First-principles data

Crystal & Symmetry & Functional & Bulk modulus [GPa] \\
\hline
CuCo$_4$O$_5$ (copper cobalt oxide) & P-1, No. 2 & r²SCAN+U+rVV10 & 193 \\
CoCr(BO3)2 & P2/c & r²SCAN+U & 206 \\
BiP (bismuth phosphide) & R3m, No. 160 & r²SCAN+rVV10 & 51 \\
LaCu$_2$Ga$_8$ intermetallic & I4/mmm, No. 139 & DFT (r2SCAN) & 85 \\
Y$_2$S$_3$ (yttrium sulfide) & P-4m2, No. 115 & DFT (r2SCAN) & 88 \\
FeNbO$_4$ (iron niobium oxide) & Pbcn, No. 60 & r²SCAN+U & 184 \\
Co$_3$Ge$_3$Si$_4$ & Im-3m, No. 229 & DFT (r2SCAN) & 166 \\
Y$_4$GaSe$_3$ (yttrium gallium selenide) & Cmcm, No. 63 & DFT (r2SCAN) & 80 \\
CdIn intermetallic & I4$_1$md, No. 109 & DFT (PBEsol) & 45 \\
Li$_2$Th$_2$Si$_3$ (lithium thorium silicide) & Cmcm, No. 63 & DFT (r2SCAN) & 87 \\
CsHgSbTe$_3$ & Pmn2$_1$, No. 31 & DFT (r2SCAN) & 11 \\
NbO$_2$I & Ama2, No. 40 & r²SCAN+rVV10 & 46 \\